First-principles data

Calculations on PbGe15 (lead germanide) [P3m1] with GFN1-xTB (tight binding) yield a frequency of the lowest Γ-point optical mode (negative values denote imaginary frequencies) of 21.42 cm⁻¹.
With LDA, we obtain for PbCaTi2O6 (lead calcium titanium oxide) [I-42m] a frequency of the lowest Γ-point optical mode (negative values denote imaginary frequencies) of -87.87 cm⁻¹, a mean electronic dielectric constant ε∞ of 7.516 and a polarization-averaged long-wavelength refractive index of 2.741.
With GGA-PBEsol, we obtain for Ge4TeSe3 [R3m] (at 8 GPa) a frequency of the lowest Γ-point optical mode (negative values denote imaginary frequencies) of 21.30 cm⁻¹.
Calculations on ScBN2 [P3m1] with GGA-PBEsol yield a frequency of the lowest Γ-point optical mode (negative values denote imaginary frequencies) of 162.6 cm⁻¹, a mean electronic dielectric constant ε∞ of 7.801 and a polarization-averaged long-wavelength refractive index of 2.793.
With PET-MAD-S 1.6 (machine-learned potential), we obtain for InGaAs2 [P3m1] (+1.5% biaxial strain in the (11-20) plane) a frequency of the lowest Γ-point optical mode (negative values denote imaginary frequencies) of 55.79 cm⁻¹.
Calculations on Ge3Sn3N8 [Pm] with PET-OMat-S (machine-learned potential) yield a frequency of the lowest Γ-point optical mode (negative values denote imaginary frequencies) of -67.93 cm⁻¹.
Calculations on AsSbSTe2 [R3m] (at 1 GPa) with PBE+D3(BJ) yield a frequency of the lowest Γ-point optical mode (negative values denote imaginary frequencies) of 50.81 cm⁻¹.
With r2SCAN+D3(BJ), we obtain for CSi3O8 [C2/m] a frequency of the lowest Γ-point optical mode (negative values denote imaginary frequencies) of -463.8 cm⁻¹, a mean electronic dielectric constant ε∞ of 3.936 and a polarization-averaged long-wavelength refractive index of 1.984.
With PET-OMAD-S (machine-learned potential), we obtain for YInAlP3 (yttrium indium aluminum phosphide) [I4mm] a frequency of the lowest Γ-point optical mode (negative values denote imaginary frequencies) of -104.6 cm⁻¹.
With LDA, we obtain for CdHgTe2 [P3m1] a frequency of the lowest Γ-point optical mode (negative values denote imaginary frequencies) of 21.91 cm⁻¹.
With SevenNet-l3i5 (machine-learned potential), we obtain for AgCu3Ni2Sn2 [Pm] a frequency of the lowest Γ-point optical mode (negative values denote imaginary frequencies) of 45.98 cm⁻¹.
With SevenNet-l3i5 (machine-learned potential), we obtain for HfSO5 [Pnma] a frequency of the lowest Γ-point optical mode (negative values denote imaginary frequencies) of -51.23 cm⁻¹.
With GGA-PBE, we obtain for cubic BaTiO3 [Pm-3m] a frequency of the lowest Γ-point optical mode (negative values denote imaginary frequencies) of -249.3 cm⁻¹, a mean electronic dielectric constant ε∞ of 6.802, a polarization-averaged long-wavelength refractive index of 2.608 and a birefringence n∥ − n⊥ relative to the optic axis of 0.000. In experiments on BaTiO3 (Pm-3m), the refractive index is 2.4 (cubic perovskite, single crystal, paraelectric phase). In experiments on BaTiO3 (P4mm), the electronic permittivity is 5.76 (approximate, square of visible refractive index 2.4) and the size of the birefringence is 0.064 (single crystal, at 600 nm).
Calculations on SbCl3 [R-3] with PBE+D3(BJ) yield a frequency of the lowest Γ-point optical mode (negative values denote imaginary frequencies) of 46.66 cm⁻¹, a mean electronic dielectric constant ε∞ of 3.537, a polarization-averaged long-wavelength refractive index of 1.881 and a birefringence n∥ − n⊥ relative to the optic axis of -0.252.
With LDA, we obtain for InBN2 [P-6m2] a frequency of the lowest Γ-point optical mode (negative values denote imaginary frequencies) of -608.3 cm⁻¹.
With GGA-PBEsol, we obtain for CoLiOSe [R3m] a frequency of the lowest Γ-point optical mode (negative values denote imaginary frequencies) of 180.8 cm⁻¹.
Calculations on MnFe4Co2 intermetallic [Fmm2] with MACE-MPA-0 (machine-learned potential) yield a frequency of the lowest Γ-point optical mode (negative values denote imaginary frequencies) of 52.04 cm⁻¹.
With PET-OMat-S+D3(BJ) (machine-learned potential), we obtain for InGa5Al2P8 (indium gallium aluminum phosphide) [Cm] a frequency of the lowest Γ-point optical mode (negative values denote imaginary frequencies) of 49.45 cm⁻¹.
With r2SCAN+D4, we obtain for spinel In2CdO4 [Fd-3m] a frequency of the lowest Γ-point optical mode (negative values denote imaginary frequencies) of 85.28 cm⁻¹.
With GGA-PBEsol, we obtain for PVO4 [I41/a] (remark: doubtful) a frequency of the lowest Γ-point optical mode (negative values denote imaginary frequencies) of -94.96 cm⁻¹.
With MACE-MPA-0 (machine-learned potential), we obtain for Ga2GeSiO7 [Cm] a frequency of the lowest Γ-point optical mode (negative values denote imaginary frequencies) of -34.38 cm⁻¹.
With LDA, we obtain for SrCaZr2O6 (strontium calcium zirconium oxide) [Imm2] (at 15 GPa) a frequency of the lowest Γ-point optical mode (negative values denote imaginary frequencies) of -88.64 cm⁻¹, a mean electronic dielectric constant ε∞ of 4.693 and a polarization-averaged long-wavelength refractive index of 2.166.
Calculations on Be2C [Fm-3m] (+2.4% biaxial strain in the (110) plane, other dimensions held) with GGA-PBEsol yield a frequency of the lowest Γ-point optical mode (negative values denote imaginary frequencies) of 559.8 cm⁻¹, a mean electronic dielectric constant ε∞ of 7.141 and a polarization-averaged long-wavelength refractive index of 2.672. Measurements on unstrained Be2C (Fm-3m) find a refractive index of 2.635.
With PET-MAD-S 1.6 (machine-learned potential), we obtain for HfTiVN3 (hafnium titanium vanadium nitride) [P3m1] a frequency of the lowest Γ-point optical mode (negative values denote imaginary frequencies) of 123.1 cm⁻¹.